With r2SCAN+rVV10, we obtain for Ra2AlSeBr5 (#9) a heat of formation of -1.96 eV per atom.

Calculations on Ti5GeSi2 (#63) with GGA-PBE yield a theoretical density of 4.85 g/cm3, an E_compound − E_competing phases of -1 meV atom⁻¹, a cohesive energy Ec of 5.66 eV per atom and a DOS at the Fermi level of 0.57 per eV per atom.

Calculations on TaI3Br (#2) with HSE06 hybrid DFT yield a calculated smallest direct band-gap energy Eg,dir of 1.67 eV and a calculated Eg (with SOC) of 1.46 eV.

Experimentally, MgSiO2(OH)2 (phase H, Pnnm) has a density of 3.466 g/cm³. With r2SCAN meta-GGA, we obtain for MgSiO2(OH)2 (#6) a theoretical density of 3.40 g/cm3, an E_compound − E_competing phases of 137 meV atom⁻¹ and a cohesive energy Ec of 5.00 eV per atom.